Computed values

According to HSE06 without spin-orbit coupling, at 300 K, Cd2OSe (I-42d) (carriers: holes) has a m*_DOS,h (HSE06, w/o SOC) of 2.38 m_e.